Relaxed structures from a DFT study of Zn on Hf's site near the interface of amorphous HfO2 on amorphous InGaZnO4

They can include metastable forms and reference structures, such as a clean host or a free molecule. Learned potentials proposed many of the starting structures, and made any amorphous part.

A periodic cell (Ga20Hf39In20O160Zn21, charge +1, net moment 1 μB), relaxed in r2SCAN:
260
Lattice="11 0 0 0 11 0 0 0 26.3517" pbc="T T T"
O 7.872 1.493 0.249
In 1.658 9.328 0.229
O 6.027 8.471 0.292
O 4.313 5.818 0.45
O 4.829 0.321 0.474
O 7.851 0.068 0.684
Ga 0.778 4.43 0.709
O 3.4 8.364 0.715
O 10.243 5.605 0.893
Zn 4.994 2.206 1.006
In 9.683 2.232 1.095
O 0.173 7.959 1.194
Zn 6.726 7.267 1.645
O 7.09 5.291 1.731
In 9.669 9.522 1.81
In 4.916 9.605 1.789
In 1.806 1.109 1.902
O 0.588 2.899 1.99
O 1.722 5.45 2.034
O 0.816 10.285 1.964
O 3.392 2.369 2.157
In 3.576 6.627 2.22
Ga 8.901 5.594 2.254
O 8.553 7.544 2.263
Zn 7.266 0.805 2.408
Ga 0.638 6.903 2.627
O 5.965 2.148 2.734
O 9.117 3.756 2.738
O 9.196 1.041 2.905
O 5.222 7.723 2.897
O 3.453 10.69 2.878
Zn 2.855 3.957 3
O 6.582 10.154 3.018
Zn 6.189 4.103 3.083
O 2.027 7.923 3.226
O 4.497 4.905 3.522
Ga 1.948 9.765 3.594
Zn 4.295 1.346 3.699
O 10.339 6.07 3.661
In 10.996 3.961 3.824
O 9.921 9.341 3.891
O 1.249 0.637 4.132
Zn 8.402 2.491 4.178
O 7.54 5.948 4.535
O 1.825 4.09 4.641
In 8.89 7.627 4.593
In 10.196 0.271 4.722
In 5.578 7.032 4.838
Ga 6.806 10.195 4.817
O 6.858 3.276 4.989
O 3.494 6.592 5.129
O 10.13 2.654 5.231
O 3.755 2.244 5.449
O 7.075 8.488 5.354
O 2.369 9.568 5.402
O 5.319 0.045 5.545
O 8.104 0.419 5.49
In 3.566 4.538 5.73
Zn 5.596 2.048 5.985
Ga 7.229 4.803 5.95
In 2.101 0.679 6.104
Ga 2.873 7.955 6.124
O 5.562 5.434 6.436
O 9.78 7.537 6.531
O 0.087 10.742 6.562
O 4.628 8.326 6.791
Ga 10.597 3.102 6.974
Zn 0.19 8.829 6.971
Ga 4.838 10.117 7.1
Ga 7.882 0.729 7.343
O 8.369 4.802 7.386
O 1.656 7.524 7.395
O 1.044 1.996 7.526
O 0.049 4.81 7.463
O 6.617 2.113 7.605
Ga 9.7 6.109 7.646
O 3.117 4.474 7.813
Zn 5.496 6.883 7.797
O 3.237 10.811 7.751
O 9.304 2.103 7.879
Zn 1.669 5.765 8.203
O 6.268 10.521 8.179
O 8.866 10.519 8.307
In 10.691 0.551 8.673
Zn 2.245 2.898 8.697
O 7.231 7.147 8.652
In 7.84 3.363 8.934
O 0.6 9.526 8.886
In 7.674 9.079 9.119
Zn 5.584 1.22 9.21
Ga 2.421 9.972 9.229
O 4.114 2.571 9.339
O 4.55 6.304 9.389
O 10.252 6.711 9.384
Ga 4.391 4.422 9.542
O 3.71 8.857 9.916
O 6.266 4.42 10.054
O 2.123 5.723 10.144
Ga 10.91 8.362 10.166
O 1.917 0.336 10.294
O 7.167 1.806 10.271
O 1.528 2.892 10.543
O 9.05 3.937 10.541
O 10.08 1.078 10.637
In 6.413 6.597 10.581
Ga 3.173 7.175 10.607
O 9.267 9.044 10.694
Ga 9.668 5.645 10.803
O 4.883 0.465 10.872
O 6.483 8.832 10.87
In 3.266 1.738 11.209
O 1.445 8.116 11.178
Ga 4.881 9.7 11.174
In 8.262 0.439 11.368
O 3.736 4.085 11.545
Ga 1.753 4.442 11.474
O 8.239 6.422 11.639
Zn 0.594 0.373 11.673
Zn 6.789 3.211 11.702
O 0.006 5.052 11.915
O 4.619 6.822 11.929
In 9.859 3.045 12.311
In 8.749 8.444 12.692
O 0.037 9.82 12.7
Ga 4.507 5.194 12.785
O 7.985 2.058 12.874
O 4.328 9.399 12.869
Ga 1.058 8.288 13.047
O 6.192 4.441 13.099
O 7.982 10.429 13.126
O 2.825 1.024 13.163
O 0.007 1.583 13.21
O 1.605 3.924 13.396
O 10.459 7.314 13.363
O 2.041 6.664 13.455
Zn 7.812 5.69 13.599
Zn 5.589 8.181 13.556
O 7.292 7.546 13.816
O 9.475 4.475 13.919
Hf 0.306 5.563 14.069
Zn 3.335 10.346 14.173
Zn 10.472 10.816 14.152
Hf 1.686 2.179 14.357
O 4.237 5.442 14.603
Hf 7.574 0.927 14.688
O 1.893 8.85 14.732
O 5.824 2.232 15.097
Hf 3.004 7.068 15.256
O 4.738 8.116 15.342
Hf 5.644 4.199 15.374
O 7.341 5.147 15.545
O 9.146 10.942 15.498
O 0.868 0.322 15.552
O 8.657 2.37 15.717
O 3.123 2.66 15.777
O 0.375 2.856 15.794
O 1.717 5.527 15.847
O 10.269 5.982 15.828
O 6.22 10.814 15.771
Hf 9.143 4.316 16.127
O 3.524 10.684 16.058
Hf 4.633 1.252 16.517
Hf 10.252 1.282 16.659
Hf 1.281 9.673 16.733
Hf 5.809 9.05 16.781
O 7.485 8.054 16.921
O 2.369 7.801 17.114
O 10.779 8.22 17.122
O 5.405 4.319 17.328
Hf 1.832 3.386 17.359
Hf 0.583 6.36 17.409
O 10.852 4.272 17.606
O 10.492 10.582 17.826
O 8.274 4.656 17.914
O 5.056 7.411 17.94
O 5.871 1.498 18.067
Hf 9.016 8.758 18.12
Hf 6.698 6.113 18.182
O 1.018 1.864 18.345
O 9.312 1.964 18.308
O 3.458 2.313 18.258
O 2.268 10.225 18.326
O 2.081 5.136 18.545
O 5.087 9.931 18.535
O 7.931 10.386 18.586
Hf 3.53 8.492 19.006
Hf 5.179 3.235 19.162
O 8.101 7.192 19.183
Hf 9.781 3.79 19.272
O 10.573 6.104 19.287
Hf 9.611 0.402 19.635
Hf 2.517 0.843 19.629
O 5.799 5.302 19.729
O 1.649 7.772 19.687
Hf 6.275 0.252 19.765
O 9.947 8.924 19.988
O 6.789 2.526 20.198
O 4.507 1.286 20.358
Hf 1.353 5.748 20.362
O 8.588 4.792 20.509
O 0.479 0.174 20.576
O 2.955 9.944 20.61
O 9.671 2.199 20.725
O 0.401 4.002 20.68
O 4.223 7.608 20.667
O 4.107 3.842 20.799
O 8.062 0.183 20.938
Hf 9.235 6.71 20.885
Hf 0.791 9.121 21.007
O 2.206 1.973 21.355
O 5.938 9.917 21.427
Hf 4.615 5.739 21.613
Hf 7.499 3.58 21.732
O 0.132 7.039 21.735
O 7.853 7.814 21.814
Hf 0.312 2.227 21.878
O 2.495 5.941 21.998
Hf 4.152 9.228 22.246
Hf 4.054 2.35 22.312
O 6.449 5.2 22.315
Hf 7.864 9.751 22.377
O 2.031 8.719 22.604
O 9.973 9.557 22.65
O 4.075 0.253 22.841
O 8.92 5.646 22.817
O 6.117 2.399 22.917
O 5.007 7.395 23.081
O 8.724 2.878 23.176
O 4.096 4.297 23.234
O 0.457 0.822 23.507
O 0.365 3.416 23.507
Hf 7.204 6.737 23.544
Hf 1.476 6.995 23.451
O 8.394 0.208 24.011
O 7.148 8.746 24.037
O 3.1 2.118 24.255
Hf 9.625 4.442 24.298
Hf 10.244 10.44 24.446
Hf 7.306 1.975 24.515
O 3.889 9.297 24.511
O 0.068 6.019 24.61
O 2.92 6.43 24.723
Hf 3.957 0.275 24.86
O 5.849 5.942 24.924
O 0.54 8.641 24.909
O 5.981 0.399 24.965
Hf 1.086 2.101 25.007
Hf 3.881 4.464 25.19
O 8.456 6.367 25.215
Hf 4.56 7.506 25.346
O 8.07 3.662 25.429
Zn 7.216 9.766 25.661
O 5.407 3.223 25.818
O 10.636 3.395 25.921
Hf 10.102 7.242 25.899
O 10.681 0.831 26.021
O 2.154 3.76 26.009
O 2.224 0.408 26.093
O 9.285 9.184 26.055
Zn 6.727 4.801 26.237

A periodic cell (Ga20Hf39In20O160Zn21, charge +2), relaxed in r2SCAN:
260
Lattice="11 0 0 0 11 0 0 0 26.3517" pbc="T T T"
O 9.165 9.415 0.055
O 4.999 0.398 0.241
In 1.603 9.294 0.236
O 7.796 1.095 0.272
O 6.06 8.55 0.289
O 4.289 5.852 0.474
Ga 0.78 4.449 0.711
O 3.394 8.394 0.69
In 9.519 2.237 0.948
O 10.207 5.615 0.892
Zn 4.975 2.349 1.034
O 0.131 7.947 1.136
Zn 6.771 7.339 1.696
O 7.068 5.332 1.793
In 4.894 9.563 1.783
In 1.728 1.13 1.906
O 0.524 2.888 1.949
O 1.72 5.433 2.03
In 9.724 9.598 2.031
O 0.854 10.261 1.977
Zn 7.287 0.855 2.089
O 3.375 2.328 2.111
Ga 8.897 5.552 2.267
In 3.581 6.581 2.316
O 8.587 7.538 2.327
Ga 0.597 6.87 2.562
O 9.252 0.801 2.745
O 5.974 2.131 2.713
O 9.039 3.65 2.729
O 6.67 10.216 2.816
O 3.486 10.694 2.798
O 5.233 7.736 2.91
Zn 2.808 3.896 2.99
Zn 6.205 4.101 3.126
O 1.991 7.905 3.17
O 4.458 4.825 3.486
O 10.333 5.999 3.641
Ga 1.982 9.751 3.559
Zn 4.315 1.321 3.685
In 10.961 3.897 3.792
O 10.086 9.271 4.048
O 1.292 0.645 4.108
Zn 8.355 2.378 4.186
O 1.793 4.053 4.628
O 7.534 5.967 4.596
In 8.932 7.591 4.628
Ga 6.859 10.271 4.643
In 10.258 0.276 4.74
In 5.628 7.099 4.882
O 6.839 3.28 4.978
O 3.524 6.604 5.019
O 10.122 2.587 5.205
O 7.128 8.585 5.232
O 2.496 9.589 5.333
O 5.359 0.048 5.431
O 8.13 0.494 5.391
O 3.756 2.221 5.422
In 3.555 4.55 5.684
Zn 5.584 2.057 5.988
Ga 7.21 4.786 5.977
Ga 2.892 7.947 6.048
In 2.151 0.68 6.09
O 5.539 5.438 6.423
O 9.765 7.51 6.572
O 0.17 10.718 6.556
O 4.678 8.295 6.715
Ga 10.611 3.072 6.953
Zn 0.183 8.799 6.967
Ga 4.891 10.099 6.995
Ga 7.899 0.7 7.293
O 1.678 7.504 7.307
O 0.04 4.784 7.447
O 8.353 4.77 7.406
O 1.065 1.986 7.504
O 6.639 2.092 7.581
Ga 9.687 6.071 7.67
O 3.303 10.779 7.707
O 3.114 4.477 7.759
Zn 5.484 6.861 7.808
O 9.321 2.067 7.859
O 6.315 10.509 8.086
Zn 1.675 5.76 8.16
O 8.914 10.465 8.202
O 7.23 7.147 8.635
In 10.721 0.518 8.657
Zn 2.263 2.917 8.661
In 7.869 3.316 8.946
O 0.634 9.478 8.869
In 7.707 9.076 9.093
Zn 5.601 1.191 9.169
Ga 2.459 9.96 9.187
O 4.135 2.567 9.301
O 4.558 6.272 9.391
O 10.259 6.69 9.393
Ga 4.439 4.395 9.558
O 3.721 8.829 9.895
O 6.306 4.404 10.063
O 2.098 5.738 10.112
O 1.907 0.331 10.23
Ga 10.931 8.343 10.168
O 7.165 1.771 10.281
O 1.551 2.885 10.516
O 9.075 3.912 10.546
O 10.084 1.048 10.617
In 6.429 6.6 10.571
Ga 3.17 7.165 10.599
O 9.288 9.042 10.688
O 4.854 0.424 10.79
Ga 9.676 5.627 10.81
O 6.505 8.84 10.844
In 3.271 1.714 11.166
O 1.459 8.112 11.196
Ga 4.887 9.675 11.165
In 8.279 0.427 11.393
Ga 1.768 4.443 11.433
O 3.755 4.095 11.5
Zn 0.605 0.36 11.639
O 8.246 6.412 11.634
Zn 6.816 3.2 11.715
O 0.022 5.036 11.921
O 4.623 6.824 11.917
In 9.892 3.039 12.321
In 8.766 8.453 12.701
O 0.059 9.839 12.711
Ga 4.504 5.195 12.768
O 8.041 2.062 12.883
O 4.345 9.4 12.866
O 6.176 4.422 13.105
Ga 1.069 8.307 13.061
O 2.912 1.019 13.16
O 0.122 1.615 13.187
O 8.013 10.432 13.161
O 1.69 3.971 13.366
O 10.471 7.319 13.357
O 2.033 6.692 13.494
Zn 7.792 5.685 13.574
Zn 5.588 8.163 13.554
O 7.298 7.544 13.802
O 9.47 4.486 13.917
Hf 0.308 5.561 14.059
Zn 3.359 10.338 14.204
Zn 10.63 10.876 14.184
Hf 1.805 2.238 14.317
O 4.21 5.451 14.581
Hf 7.692 0.933 14.729
O 1.895 8.881 14.772
O 5.94 2.251 15.124
Hf 2.983 7.069 15.284
O 4.724 8.088 15.332
Hf 5.594 4.202 15.371
O 9.294 0.008 15.511
O 7.282 5.178 15.535
O 0.981 0.326 15.617
O 3.271 2.716 15.749
O 8.772 2.413 15.771
O 0.534 2.864 15.768
O 10.262 6 15.809
O 1.714 5.496 15.875
O 6.397 10.847 15.859
Hf 9.074 4.383 16.124
O 3.818 10.629 16.068
Hf 4.745 1.295 16.526
Hf 10.381 1.366 16.721
Hf 5.687 9.134 16.77
Hf 1.173 9.636 16.784
O 7.365 8.091 16.979
O 2.274 7.788 17.132
O 10.681 8.203 17.155
Hf 1.891 3.439 17.323
O 5.399 4.355 17.34
Hf 0.532 6.348 17.406
O 10.804 4.244 17.577
O 8.226 4.711 17.928
O 4.945 7.445 17.948
O 10.488 10.602 17.863
O 5.914 1.53 18.121
Hf 8.937 8.781 18.141
Hf 6.62 6.182 18.163
O 1.063 1.871 18.251
O 3.488 2.36 18.265
O 2.284 10.226 18.288
O 9.35 1.981 18.381
O 2.039 5.165 18.552
O 5.074 9.939 18.614
O 7.921 10.436 18.641
Hf 3.46 8.499 19.037
Hf 5.198 3.268 19.178
O 8.042 7.215 19.205
Hf 9.728 3.838 19.278
O 10.511 6.086 19.29
Hf 2.507 0.86 19.603
Hf 9.574 0.427 19.668
O 5.734 5.367 19.735
O 1.594 7.793 19.726
Hf 6.242 0.251 19.807
O 9.899 8.919 20
O 6.757 2.528 20.287
O 4.493 1.283 20.376
Hf 1.307 5.782 20.358
O 0.492 0.258 20.497
O 8.521 4.794 20.546
O 0.385 3.995 20.626
O 2.909 9.959 20.629
O 4.187 7.624 20.727
O 4.109 3.847 20.81
O 9.56 2.261 20.856
Hf 9.176 6.707 20.881
O 8.034 0.184 20.985
Hf 0.721 9.207 21.058
O 2.214 1.998 21.338
O 5.958 9.914 21.541
Hf 4.616 5.713 21.605
Hf 7.568 3.485 21.822
O 0.063 7.021 21.76
Hf 0.319 2.275 21.861
O 7.784 7.787 21.858
O 2.466 5.924 21.996
Hf 4.141 9.198 22.24
Hf 4.069 2.347 22.305
O 6.437 5.122 22.331
Hf 7.935 9.755 22.369
O 10.098 9.838 22.442
O 1.974 8.699 22.637
O 4.033 0.236 22.83
O 8.891 5.566 22.861
O 6.103 2.329 23.038
O 5.126 7.448 23.139
O 4.088 4.3 23.238
O 8.633 2.881 23.445
Hf 1.426 6.96 23.423
O 0.449 0.87 23.478
O 0.329 3.477 23.487
Hf 7.207 6.617 23.534
O 8.208 0.118 24.063
O 8.803 8.467 24.119
O 3.064 2.111 24.22
O 7.336 8.652 24.291
Hf 9.597 4.478 24.448
Hf 10.19 10.491 24.419
O 3.84 9.266 24.486
Hf 7.244 2.004 24.743
O 10.974 6.147 24.668
O 2.916 6.442 24.695
Hf 3.775 0.24 24.794
O 5.805 5.888 24.941
O 0.359 8.79 24.941
Hf 1.062 2.153 24.969
Hf 3.916 4.489 25.191
O 5.792 0.29 25.323
O 8.36 6.156 25.327
Hf 4.535 7.497 25.378
O 5.469 3.18 25.771
O 8.172 3.541 25.771
O 10.629 0.892 25.913
O 10.691 3.425 25.912
Hf 9.909 7.378 25.895
Zn 7.358 9.972 25.914
O 2.185 3.786 26.002
O 2.173 0.395 26.09
Zn 6.819 4.88 26.276

A periodic cell (Ga20Hf39In20O160Zn21), relaxed in r2SCAN:
260
Lattice="11 0 0 0 11 0 0 0 26.3517" pbc="T T T"
O 9.066 9.393 0.043
O 7.808 1.075 0.211
In 1.613 9.354 0.228
O 6.012 8.501 0.277
O 4.254 5.831 0.461
O 4.838 0.275 0.589
Ga 0.747 4.408 0.724
O 3.332 8.345 0.726
In 9.506 2.187 0.913
O 10.215 5.62 0.902
Zn 4.93 2.152 1.055
O 0.099 7.972 1.131
Zn 6.719 7.318 1.665
O 7.03 5.305 1.753
In 4.814 9.596 1.803
Zn 7.153 0.75 1.949
In 1.777 1.099 1.942
O 0.512 2.843 1.953
O 1.685 5.402 2.048
In 9.665 9.589 1.997
O 0.818 10.262 1.999
Ga 8.854 5.537 2.24
In 3.513 6.613 2.247
O 3.375 2.329 2.251
O 8.536 7.506 2.335
Ga 0.531 6.843 2.53
O 9.163 0.829 2.748
O 9.024 3.647 2.667
O 6.012 2.098 2.781
O 6.662 10.157 2.843
O 5.173 7.723 2.901
Zn 2.789 3.93 3.033
O 3.405 10.611 3.012
Zn 6.132 4.076 3.063
O 1.92 7.854 3.204
O 4.446 4.874 3.527
O 10.286 5.976 3.64
Ga 1.864 9.693 3.614
Zn 4.304 1.27 3.734
In 10.925 3.872 3.769
Zn 8.243 2.349 4.017
O 10.013 9.288 4.026
O 1.21 0.646 4.151
O 7.496 5.949 4.58
In 8.878 7.585 4.602
In 10.169 0.303 4.715
O 1.741 4.035 4.67
Ga 6.818 10.228 4.656
In 5.56 7.028 4.837
O 6.833 3.262 4.992
O 3.462 6.563 5.119
O 10.043 2.604 5.189
O 7.055 8.536 5.26
O 5.318 0.037 5.443
O 8.07 0.451 5.418
O 2.185 9.484 5.447
O 3.726 2.224 5.484
In 3.521 4.506 5.719
Zn 5.578 2.059 5.973
Ga 7.198 4.773 5.96
In 2.069 0.681 6.093
Ga 2.836 7.906 6.128
O 5.524 5.41 6.443
O 9.782 7.53 6.536
O 0.04 10.771 6.573
O 4.613 8.315 6.732
Ga 10.58 3.082 6.912
Zn 0.217 8.838 6.899
Ga 4.844 10.111 7.008
Ga 7.861 0.725 7.284
O 8.346 4.805 7.394
O 1.655 7.497 7.44
O 1.028 1.999 7.519
O 0.027 4.78 7.453
O 6.604 2.101 7.596
Ga 9.697 6.095 7.636
O 3.241 10.787 7.695
O 9.285 2.096 7.842
O 3.107 4.443 7.821
Zn 5.47 6.875 7.775
O 6.247 10.511 8.119
Zn 1.649 5.723 8.201
O 8.827 10.523 8.279
In 10.655 0.539 8.63
O 7.203 7.16 8.627
Zn 2.246 2.858 8.703
In 7.853 3.347 8.923
O 0.609 9.541 8.869
In 7.652 9.085 9.102
Zn 5.603 1.19 9.194
Ga 2.438 9.963 9.193
O 4.128 2.541 9.326
O 4.54 6.287 9.37
O 10.249 6.7 9.379
Ga 4.404 4.397 9.509
O 3.723 8.845 9.895
O 6.277 4.413 10.029
O 2.107 5.715 10.14
Ga 10.916 8.361 10.135
O 2.007 0.306 10.316
O 7.183 1.798 10.273
O 9.055 3.925 10.545
O 10.097 1.069 10.611
O 1.551 2.856 10.562
In 6.412 6.59 10.555
Ga 3.17 7.166 10.577
O 9.274 9.051 10.678
Ga 9.675 5.634 10.799
O 4.939 0.444 10.874
O 6.487 8.822 10.864
In 3.327 1.724 11.215
O 1.446 8.11 11.158
Ga 4.877 9.68 11.177
In 8.285 0.436 11.373
O 3.762 4.075 11.508
Ga 1.774 4.428 11.455
Zn 0.625 0.391 11.621
O 8.24 6.417 11.619
Zn 6.827 3.208 11.695
O 0.019 5.036 11.911
O 4.62 6.815 11.903
In 9.904 3.046 12.313
In 8.755 8.454 12.684
O 0.078 9.855 12.687
Ga 4.513 5.189 12.759
O 8.057 2.063 12.873
O 4.319 9.374 12.87
Ga 1.075 8.316 13.032
O 6.189 4.423 13.081
O 8.008 10.435 13.138
O 2.967 1.046 13.206
O 0.143 1.627 13.181
O 10.471 7.335 13.341
O 1.689 3.984 13.378
O 2.033 6.706 13.471
Zn 7.797 5.681 13.565
Zn 5.586 8.159 13.558
O 7.298 7.542 13.795
O 9.483 4.495 13.909
Hf 0.311 5.579 14.057
Zn 3.374 10.345 14.216
Zn 10.661 10.875 14.172
Hf 1.816 2.246 14.332
O 4.226 5.463 14.57
Hf 7.699 0.938 14.716
O 1.907 8.893 14.751
O 5.946 2.258 15.124
Hf 2.989 7.088 15.268
O 4.738 8.096 15.344
Hf 5.598 4.208 15.381
O 9.309 0.013 15.482
O 7.296 5.166 15.512
O 1.014 0.343 15.597
O 8.781 2.418 15.741
O 3.282 2.737 15.758
O 0.541 2.878 15.771
O 1.719 5.519 15.85
O 10.268 6.01 15.805
O 6.402 10.847 15.841
Hf 9.09 4.386 16.124
O 3.815 10.64 16.081
Hf 4.753 1.304 16.538
Hf 10.391 1.371 16.7
Hf 5.719 9.133 16.785
Hf 1.222 9.655 16.788
O 7.391 8.091 16.964
O 2.299 7.797 17.111
O 10.716 8.221 17.135
Hf 1.903 3.442 17.34
O 5.41 4.358 17.34
Hf 0.555 6.366 17.404
O 10.824 4.258 17.574
O 10.534 10.615 17.826
O 8.239 4.717 17.912
O 4.98 7.457 17.967
O 5.932 1.534 18.116
Hf 8.967 8.784 18.134
Hf 6.646 6.183 18.184
O 1.069 1.888 18.26
O 9.355 1.981 18.335
O 3.505 2.356 18.267
O 2.319 10.236 18.302
O 2.058 5.172 18.543
O 5.119 9.951 18.618
O 7.956 10.439 18.608
Hf 3.516 8.515 19.089
Hf 5.222 3.27 19.201
O 8.062 7.23 19.205
Hf 9.765 3.824 19.277
O 10.536 6.116 19.271
Hf 9.639 0.428 19.643
Hf 2.542 0.866 19.632
O 5.759 5.364 19.738
O 1.642 7.801 19.713
Hf 6.286 0.266 19.817
O 9.942 8.946 19.96
O 6.819 2.567 20.256
O 4.537 1.304 20.386
Hf 1.323 5.808 20.363
O 0.557 0.241 20.471
O 8.558 4.812 20.509
O 0.398 4.032 20.638
O 2.969 9.984 20.643
O 9.668 2.23 20.774
O 4.136 3.858 20.823
O 4.226 7.641 20.762
O 8.092 0.185 20.948
Hf 9.194 6.715 20.892
Hf 0.759 9.216 21.061
O 2.239 2.027 21.345
O 5.993 9.96 21.545
Hf 4.599 5.724 21.631
O 0.084 7.027 21.742
Hf 7.551 3.583 21.822
Hf 0.35 2.304 21.89
O 7.817 7.81 21.852
O 2.47 5.942 22
O 6.43 5.206 22.331
Hf 4.154 9.284 22.329
Hf 4.09 2.345 22.36
Hf 7.976 9.778 22.356
O 10.199 9.79 22.395
O 2.018 8.706 22.638
O 8.873 5.569 22.843
O 4.016 0.276 22.883
O 6.143 2.436 22.964
O 4.09 4.32 23.244
O 5.15 7.522 23.203
O 8.731 2.889 23.296
O 0.545 0.875 23.465
O 0.404 3.484 23.509
Hf 1.43 6.978 23.454
Hf 7.214 6.659 23.575
O 8.475 0.188 23.893
O 8.867 8.476 24.097
O 3.2 2.156 24.334
O 7.411 8.709 24.27
Hf 9.614 4.446 24.417
Hf 10.299 10.482 24.368
Hf 7.327 1.848 24.584
O 10.96 6.139 24.648
O 3.868 9.32 24.571
O 6.068 0.267 24.719
O 2.901 6.447 24.689
O 5.815 5.883 24.947
O 0.402 8.747 24.938
Hf 4.074 0.285 24.962
Hf 1.15 2.107 25.011
Hf 3.912 4.435 25.217
O 8.37 6.154 25.322
Hf 4.53 7.49 25.39
O 8.17 3.495 25.647
O 10.682 0.837 25.905
O 5.412 3.193 25.888
O 10.689 3.376 25.903
Hf 9.898 7.39 25.879
Zn 7.181 10.031 25.881
O 2.168 3.777 26.039
O 2.222 0.438 26.125
Zn 6.789 4.753 26.245
